We ran PBEsol ΔSCF on r2SCAN+rVV10 geometries on a C atom (in a molecule with no bond to the surface; bonded to 3 H and C; C-C 1.52 Å; one of 2 alike) of intact adsorbed Zr(NEtMe)4 on SiO2 (amorphous, 4.1 surface OH per nm²) (coverage = 0.69/nm2) (remark: not checked against measurements; one small patch, and a learned potential made the glass; the surface is metastable, as it has a lower form; at best metastable, as a reacted form is lower) and found that its core-level C 1s binding-energy shift (relative to C bonded to 3 H and C in gaseous Zr(NEtMe)4) is 0.02 eV.